DFT (PBEsol) gives Ir5RhSi4 (C2/m) (+1.2% biaxial strain in the (001) plane) (remark: without LO-TO splitting) an ω_max(Γ) of 457 1/cm.